DFT results

HSE06 predicts that ordered AlP<sub>0.6</sub>Sb<sub>0.4</sub> [R3m, no. 160] (keeping the Ga<sub>5</sub>P<sub>3</sub>Sb<sub>2</sub> lattice) has a calculated minimum vertical band gap of 1.200 eV.